Calculated properties

When GeSi2 [Cm, no. 8] (uniaxial strain ε = +0.75% along [001]) is calculated with Tersoff (force field), the V/N is 21 Å^3/atom.